Simulation summary

Compound, Symmetry, System, Theory, Remark, Result, lab value
monoclinic Sc3BN4, "Pm, #6", -, RPBE, -, electron effective mass 0.89 m_e, -
MnO, R-3m, "-1.5% biaxial strain in the (0001) plane, other dimensions held", WC, -, magnetic moment 0.00 μB/atom, -
thortveitite-type In2Ge2O7, "C2/m, #12", +1.2% biaxial strain in the (010) plane, PBE, -, "hole mass (harmonic mean over directions) 1.076 m_e; energy relative to the unstrained cell 1.958 meV/atom; mean in-plane stress, positive in tension 2.105 GPa", -
orthorhombic InB5As6, "Amm2, #38", at 1.5 GPa, LDA, -, density of states within about 0.4 eV of the Fermi level 0.105 states/eV per atom, -
cubic magnesium oxide (MgO), "F-43m, #216", -, rigid-ion Morse (force field), -, bulk modulus 121 GPa, MgO (Fm-3m): bulk modulus 167 GPa (300 K)
Ba3CaTa2O9, P63/mmc, -, PBEsol, -, volume 15.4 Å³/atom, -
cubic LaAlO3, -, -1.5% uniaxial strain along [111], SevenNet-l3i5 (machine-learned potential), -, lowest optical phonon at the zone centre (negative if imaginary) 119.8 cm⁻¹, -
monoclinic tantalum germanide (Ta4Ge3), "C2/m, #12", -, revPBE, -, density of states within about 0.2 eV of the Fermi level 0.657 states/eV per atom, -
tetragonal In2SbBi, "P4mm, #99", -, PBE+D3(BJ), -, lattice constant a 4.870 Å; lattice constant c 4.817 Å; density 8.146 g/cm³; mean distance to the nearest neighbour 3.064 Å, -
rhombohedral lutetium titanium oxide (Lu4Ti3O12), "R-3, #148", on the lattice of La4Ti3O12, PBE, -, theoretical smallest direct gap 2.243 eV, -
ε-FeSi, "P213, #198", -, LAK, -, volume 10.9 Å³/atom, -
rhombohedral HfSi5N8, "R-3m, #166", -, GFN1-xTB (tight binding), -, bulk modulus 223 GPa, -
orthorhombic manganese sulfide (MnS), "Cmc21, #36", -, r2SCAN+rVV10, -, largest spin moment on one atom 4.161 μB, "MnS (α, Fm-3m): ordered moment 5 μB (for Mn, 4.2 K)"
ZrO2, P42/nmc, -, PBE, -, electron effective mass 0.81 m_e, -
tetragonal Ti2CN, "P4/mmm, #123", at 4 GPa, GFN1-xTB (tight binding), without LO-TO splitting, highest zone-center phonon 520 cm-1, -
monoclinic ordered Mg0.25Cd0.5Zn0.25O, "Pm, #6", -, PBEsol, -, electron effective mass 0.14 m_e, -